We ran PBEsol on Ru solute at the fcc Ir Σ5 (001) twist grain boundary (one solute atom per 0.74 nm²) (remark: the same calculation in r2SCAN missed its lab check) and found that its segregation energy at the most stable site, relative to a substitutional site in bulk Ir (negative = favorable segregation) is -0.04 eV.
When the intermediate in the aqueous oxidation of the Ge-Ge bond of Ge(OGeH3)3-GeH3 (a cluster model of germanium under its native oxide) by peracetic acid (3 further explicit waters, etchant at 1 mol/L, multistep oxidation; at this point: adduct) is calculated with B3LYP-D4/C-PCM, the interatomic distance r(Ge-Ge) for the bond to the departing group is 2.437 Å.
We ran DD-RSH-CAM on the point defect Cl$_{i}$ in AlGaSb$_2$ [P$\bar{4}$m2] (an ordered alloy) (remark: a lower state may be missing; this method missed its lab check) and found that its q$_{max}$ (stable charge states) is 1 e and its minimum stable charge q$_{min}$ is -1 e.
We ran transition-state theory on r²SCAN+rVV10 on the reaction Ta-N + CH3OH → Ta-OCH3 + H-N of one molecule with one Ta-N bond in vitreous Ta$_3$N$_5$ (at one 2.11 Å bond picked for a low transition state, with the attacked Ta bonded to 6 N, and the leaving N to 4 Ta at angles of 95°, 119° and 148° to the bond) (remark: not checked against measurements; a learned potential made the glass; other bonds change too; the search is unsure in glasses with a metal; the attacked bond doesn't fully break; no tunnelling or back reaction) and found that its lg k at 400 °C (rate constant k in s⁻¹, reactant molecule already beside the bond) is 9.3, its log₁₀ k$_{eff}$ (effective rate per bond in s⁻¹, equilibrium with 1 bar gas, 400 °C) is -5.7, its lg k at 900 °C (rate constant k in s⁻¹, reactant molecule already beside the bond) is 11.0 and its log₁₀ k$_{eff}$ (effective rate per bond in s⁻¹, equilibrium with 1 bar gas, 900 °C) is -1.9.
When gaseous SnCl3(NiPr2) (name: trichloro(diisopropylamido)tin) is calculated with G0W0@ωB97X-D3(BJ)//ωB97X-D3(BJ) (remark: not checked against measurements), the binding energy of occupied level 14 counted down from the HOMO, degenerate levels counted once is 14.5 eV, the binding energy of occupied level 15 counted down from the HOMO, degenerate levels counted once is 14.8 eV, the binding energy of occupied level 16 counted down from the HOMO, degenerate levels counted once is 15.3 eV, the binding energy of occupied level 17 counted down from the HOMO, degenerate levels counted once is 15.8 eV, the binding energy of occupied level 18 counted down from the HOMO, degenerate levels counted once is 16.5 eV and the binding energy of occupied level 19 counted down from the HOMO, degenerate levels counted once is 17.2 eV.
When a Zn atom (neighbours O at 1.94, 1.99, 2.01, 2.04 and 2.41 Å; nearest metal Ga at 2.77 Å; 3.93 Å from the defect) at interstitial H (charge +1; as a hydroxyl; nearest metals Ga at 2.5 Å, Ga at 2.6 Å, Ga at 2.6 Å, Ga at 2.7 Å and Ga at 3.3 Å) in amorphous gallium zinc oxide with an atomic Ga:Zn ratio of 5:1 is calculated with HSE06 on r²SCAN geometries (remark: such values missed their lab check; a learned potential made the glass; includes a lasting rearrangement of the glass), the C_Q(⁶⁷Zn) is -14.8 MHz and the quadrupolar asymmetry parameter η$_Q$ is 0.86.
When a Si dangling bond (backed by three O) near the interface of SiO2 on Si(001) (model 3) (3.6 Å into the amorphous SiO2 from interface 2, total charge 0, reaction: Si-H + NH3 → Si-NH2 + H2) is calculated with HISS (remark: one path at one site in one model; an end point may not be fully relaxed; not checked against measurements), the transition-state energy E$_{TS}$ referenced to the isolated neutral passivated dangling bond and NH$_3$(g) is 1.72 eV.
When the point defect In$_{C}$ in Si$_2$CN$_4$ (silicon carbodiimide nitride) [Aea2] is calculated with HSE06, the nearest-neighbour distance d$_{NN}$ of In (neighbour: N), charge -1 is 1.87 Å, the magnitude of the In displacement from its lattice site for defect charge -1 is 0.95 Å, the nearest-neighbour distance d$_{NN}$ of In (neighbour: N), charge -2 is 1.99 Å, the magnitude of the In displacement from its lattice site for defect charge -2 is 1.20 Å, the nearest-neighbour distance d$_{NN}$ of In (neighbour: N), charge -3 is 1.98 Å and the magnitude of the In displacement from its lattice site for defect charge -3 is 1.21 Å.